Computed values

cyclo[C(CH3)N(CH3)SiHN(CH3)]* → cyclo[C(CH3)N(CH3)SiN(CH3)]* + H* on Co(0001); rev-vdW-DF2 (remark: not checked against measurements); energy change of the surface reaction, each species adsorbed on its own -0.20 eV
the reaction CH3C(O)CHC(CH2)O* → CH2C(O)CHC(CH2)O* + H* on Si-terminated PtSi(011) (axes b < a < c); r²SCAN+rVV10//rev-vdW-DF2 (remark: not checked against measurements); energy change of the surface reaction, each species adsorbed on its own -0.47 eV
step H2* + Cl* → HCl* + H* on Ru(0001) with a preadsorbed Cl coverage of 6.9 nm⁻², surface cell area 1.02 nm²; r²SCAN+rVV10//rev-vdW-DF2 (remark: not checked against measurements; an adsorbed state may be short-lived); energy change of the surface reaction, each species adsorbed on its own 0.17 eV
loss of one Br atom from adsorbed MoOBr to the surface, forming MoO* and Br*, on Si-terminated MoSi2(112) in the tetragonal phase; r²SCAN+rVV10//rev-vdW-DF2 (remark: this method puts whole depositions too far uphill); energy change of the surface reaction, each species adsorbed on its own 0.23 eV
reaction Mo((CH3)3CN)Cl* → Mo((CH3)3CN)* + Cl* on Mo(110); optB88-vdW//rev-vdW-DF2 (remark: this method puts whole depositions too far uphill; a bond is so stretched that an adsorbate may be little more than its pieces; a ligand is bound by another atom than usual); energy change of the surface reaction, each species adsorbed on its own -0.28 eV
decomposition of surface-bound HN(CH3)2 to surface-bound CH3NHCH2 and hydrogen adatom on W(110); optB88-vdW//rev-vdW-DF2 (remark: not checked against measurements); energy change of the surface reaction, each species adsorbed on its own -0.61 eV
amorphous Al2O3 film surface with an areal OH density of 7.2/nm², reaction CHO2* + H* → H2 + CO2* at a full inhibitor layer of HCOOH (bound by HCOOH + OH* → CHO2* + H2O; 4.5 per nm²), 1.11 nm² supercell; optB88-vdW//r²SCAN+rVV10 (remark: r2SCAN+rVV10 missed its lab check on layers' densities and losses; a product that is written as adsorbed lies loose; one patch of a glass that a learned potential made; other bonds change too; the gaseous product is hardly bound there; the initial surface has a lower form; the slab has a lower form); reaction energy excluding product desorption 0.81 eV
formation of Al(N(CH3)2)* and one Br adatom from Al(N(CH3)2)Br* on the Al-terminated (110) surface of γ-phase TiAl; RPBE//rev-vdW-DF2 (remark: this method puts whole depositions too far uphill); energy change of the surface reaction, each species adsorbed on its own 0.78 eV
the reaction CH3CH* + O* → CH3C* + OH* on Ni(111); rev-vdW-DF2 (remark: not checked against measurements); energy change of the surface reaction, each species adsorbed on its own -0.41 eV
surface reaction SiI2OCH(CH3)2_ads → CH3CH(CH3)O_ads + SiI2_ads on C54 TiSi2(111), Si termination; optB88-vdW//rev-vdW-DF2 (remark: not checked against measurements); energy change of the surface reaction, each species adsorbed on its own 0.33 eV
surface reaction Mo(HCl)(NH)Cl3(ads) → Mo(NH)Cl3(ads) + HCl(ads) on Mo/N-terminated β-Mo2N(001); r²SCAN+rVV10//rev-vdW-DF2 (remark: this method puts whole depositions too far uphill; the program warned about an electronic state); energy change of the surface reaction, each species adsorbed on its own -0.01 eV
step in which adsorbed Al(CH3)2ClF and adsorbed RuF4 react to give adsorbed Ru(CH3)F4 and adsorbed Al(CH3)ClF on Al-terminated RuAl(100); rev-vdW-DF2 (remark: this method puts whole depositions too far uphill); energy change of the surface reaction, each species adsorbed on its own 0.17 eV
the reaction CH2OH* → HCHO* + H* on Al/Sc-terminated Al3Sc(111); RPBE//rev-vdW-DF2 (remark: not checked against measurements); energy change of the surface reaction, each species adsorbed on its own -0.92 eV
reaction AlH(CH3)2* → Al(CH3)2* + H* on Al-terminated θ-CuAl2(001) precovered with 15.7 Al per nm², surface cell area 1.46 nm²; rev-vdW-DF2 (remark: this method puts whole depositions too far uphill); energy change of the surface reaction, each species adsorbed on its own 0.18 eV
β-Si3N4(0001) with 6.0 NH2 and 6.0 NH per nm², etch step (*N)2(*NH)Si(NH2) + HBr(g) → (*N)2(*NH)SiBr + NH3(g) (HBr replacing NH2), 1.50 nm² cell; RPBE//r²SCAN+rVV10 (remark: not checked against measurements); net reaction energy including product desorption, relative to the separated reactants -0.41 eV; ΔE from separated reactants to adsorbed products, prior to desorption -0.44 eV; product desorption energy 0.02 eV
TiN (100), bare, reaction benzaldehyde → C7H5O* + H* (by C-H scission, on the surface's metal atoms), 1.16 nm² supercell; optB88-vdW//r²SCAN+rVV10 (remark: not checked against measurements; the product is barely a minimum); ΔE, separated reactants → adsorbed products -0.23 eV
Nb(110) with 0.8×10¹⁴ cm⁻² F adsorbed on the terrace, etch step *NbO + *F → NbOF(g) (the Nb is an adatom, and takes F from the terrace), 1.23 nm² surface cell; rev-vdW-DF2//r²SCAN+rVV10 (remark: not checked against measurements; its electronic state is in doubt); reaction energy to the adsorbed products, before desorption 0.15 eV; E_rxn to the adsorbed product (lowest-energy configuration found) -0.28 eV
surface reaction SiI3OCH3_ads → CH3O_ads + SiI3_ads on TaSi2(10-12), Si termination; optB88-vdW//rev-vdW-DF2 (remark: not checked against measurements); energy change of the surface reaction, each species adsorbed on its own -1.20 eV
reaction SiH2Cl2* → SiH2Cl* + Cl* on Si-terminated CoSi2(111) precovered with 6.3 CH2CHCH2 per nm², surface cell area 1.12 nm²; optB88-vdW//rev-vdW-DF2 (remark: not checked against measurements; the surface itself rearranges; the layer rearranges into a higher form than its reference, and a lower one may exist; the search may have missed a lower arrangement of the layer); energy change of the surface reaction, each species adsorbed on its own 0.57 eV
amorphous SiO2 film surface with an areal OH density of 4.1/nm², reaction O-H* + Ru(EtCp)(dmpd) → O-Ru(EtCp)* + Hdmpd (Ru(EtCp)(dmpd) = (2,4-dimethylpentadienyl)(ethylcyclopentadienyl)ruthenium) at a full inhibitor layer of bis(dimethylamino)dimethylsilane (bound by SiMe2(NMe2)2 + H* → SiC4H12N* + C2H7N; 2.1 per nm²), less one molecule per cell,, 1.45 nm² supercell; rev-vdW-DF2//r²SCAN+rVV10 (remark: not checked against measurements; one patch of a glass that a learned potential made; the reference layer relaxed to a lower form; the slab has a lower form); ΔE, separated reactants → adsorbed products 0.22 eV; energy of the separated products relative to the separated reactants 1.28 eV
bond scission in adsorbed CH3CHCHC yielding CH3CCHC* + H* on the Ni/Si termination of NiSi(010) (Miller indices for b < a < c); rev-vdW-DF2 (remark: not checked against measurements); energy change of the surface reaction, each species adsorbed on its own 0.10 eV
otherwise H-saturated Si(001)(2×1) containing rebonded SB steps, reaction SiCl2(g) → SiCl2* (addition to dangling bonds; the Si atom bridges the two sites) at the two atoms of the upper terrace's last dimer (bare Si and bare Si), 4.73 nm² surface cell; HSE06-D3(BJ)//r²SCAN+rVV10 (remark: not checked against measurements); energy change on going from the separated reactants to the product -2.85 eV
Si(111) surface with all other surface sites capped by H, reaction Cl* + H* → HCl(g) (recombinative desorption) at two neighbouring top atoms (Ge-Cl and Ge-H), 1.15 nm² surface cell; rev-vdW-DF2//r²SCAN+rVV10 (remark: not checked against measurements; a state with two lone dangling bonds may have a lower, spin-polarized form); ΔE_rxn (separated products) 2.40 eV; reaction energy to the adsorbed products, before desorption 1.88 eV; desorption energy of the gaseous product 0.52 eV
otherwise clean GaAs(111)A-2×2, reaction H* + H* → H2(g) (recombinative desorption) at two bonded surface atoms (Ga-H and As-H), 1.66 nm² cell; HSE06-D3(BJ)//r²SCAN+rVV10 (remark: not checked against measurements); ΔE_rxn (separated products) -0.07 eV; reaction energy to the adsorbed products, before desorption -0.14 eV; desorption energy of the gaseous product 0.07 eV
the reaction SiH3CH3* → SiH2CH3* + H* on Si-terminated HfSi(210) (axes b < c < a); r²SCAN+rVV10//rev-vdW-DF2 (remark: not checked against measurements); energy change of the surface reaction, each species adsorbed on its own -0.12 eV
the reaction Ir(acac)(CO)2* + O* → Ir(CH3C(O)CC(CH3)O)(CO)2* + OH* on Ir(211), acac: acetylacetonate; RPBE//rev-vdW-DF2 (remark: this method puts whole depositions too far uphill); energy change of the surface reaction, each species adsorbed on its own -0.30 eV
amorphous Ta2O5 film surface with an areal OH density of 4.7/nm², reaction [C6H6N]* + Ru(tmm)(CO)3 → [C6H6N]Ru(tmm)(CO)2* + CO (Ru(tmm)(CO)3 = tricarbonyl(trimethylenemethane)ruthenium) at a full inhibitor layer of aniline (bound by aniline + OH* → C6H6N* + H2O; 3.9 per nm²), less one molecule per cell,, 1.27 nm² supercell; rev-vdW-DF2//r²SCAN+rVV10 (remark: not checked against measurements; one patch of a glass that a learned potential made; the slab has a lower form); ΔE, separated reactants → adsorbed products 1.61 eV; energy of the separated products relative to the separated reactants 1.72 eV
otherwise hydrogen-covered 4H-SiC(0001), reaction SiH2Cl2(g) → SiHCl2* + H* (dissociative adsorption) at two neighbouring top atoms (bare Si and bare Si), 0.98 nm² surface cell; RPBE//r²SCAN+rVV10 (remark: not checked against measurements; its electronic state is in doubt); energy change on going from the separated reactants to the product -1.95 eV
reaction Si2* → 2 Si* on Si-terminated MnP-type RhSi(011) (axes b < a < c); RPBE//rev-vdW-DF2 (remark: not checked against measurements); energy change of the surface reaction, each species adsorbed on its own -0.59 eV
bare Cu(111), reaction [C2H3O2]* + Ru(dmbd)(CO)3 → [C2H3O2]Ru(dmbd)(CO)2* + CO (Ru(dmbd)(CO)3 = tricarbonyl(2,3-dimethylbutadiene)ruthenium) at a full inhibitor layer of acetic acid (bound by AcOH → C2H3O2* + ½ H2; 6.7 per nm²), less one molecule per cell,, 1.48 nm² cell; r²SCAN+rVV10 (remark: not checked against measurements); ΔE, separated reactants → adsorbed products 0.86 eV; energy of the separated products relative to the separated reactants 0.98 eV
non-crystalline SiOCN with 11 atom % H (represented by Si40O40N18C10H14), reaction Si-O + H2O → Si-OH + H-O of one molecule with one Si-O bond, at one Si–O–Si linkage of 133°, 1.68 Å breaking bond selected for a low-energy saddle point, target Si bonded to 2 O and 2 C, leaving O to 2 Si; rev-vdW-DF2 on r²SCAN+rVV10 geometries (remark: the same calculation in r2SCAN+rVV10 missed its lab check on reaction energies; the glass is a bond-switching model; the attacked bond doesn't fully break); reaction energy relative to the gas-phase molecule and the pristine glass (negative = exothermic) 0.36 eV
reaction CN* → C* + N* on Si-terminated ZrSi2(021) (axes c < a < b); RPBE//rev-vdW-DF2 (remark: not checked against measurements); energy change of the surface reaction, each species adsorbed on its own -0.61 eV